Computed values

| Formula | Symmetry | Case | Theory | Result |
|---|---|---|---|---|
| WMoSe4 | P-6m2 | carriers: electrons | a thermal average over PBEsol's bands (fitted to HSE06's, with spin-orbit coupling) | electron conductivity mass m*c from the HSE06 band structure 0.587 m₀ |
| Tl2MgNiAl10F36 | P-1 | - | r²SCAN | V/N 12.2 Å3/atom |
| ScNi2Si | P63/mmc | - | anisotropic Eliashberg theory in r2SCAN | superconducting transition temperature from anisotropic Eliashberg theory with the r2SCAN functional 0.0 K |
| SmHfZr4GeNbO16 | P1 | - | Boltzmann equation in r2SCAN | r2SCAN BTE coherent share of κ_lat at 300 K 35.13 %; anisotropy factor κ_lat(max)/κ_lat(min) at T = 300 K from the BTE with the r2SCAN meta-GGA 2.16; minimum over directions of the lattice thermal conductivity κl at 300 K from r2SCAN Boltzmann transport 1.22 W/(m K); mean ratio of phonon line width to phonon frequency at 300 K (DFT-BTE, r2SCAN) 3.37 %; avg. lattice thermal conductivity (LTC) at 300 K with the r2SCAN meta-GGA 2.08 W/(m K) |
| Zr3TiPt2N | Fd-3m | (210) surface | r²SCAN | E_surf 2.33 J/m2 |
| LiSrPO4 | P31c | - | DD-r2SCANH with spin-orbit coupling | calculated energy band gap 8.88 eV |
| MgAlSiP3 | Cm | (010) surface | r²SCAN | E_surf 0.81 J/m2 |
| Cu2GaAl2 | P-3m1 | - | r²SCAN | modulus of rigidity 43 GPa; elastic modulus 113 GPa |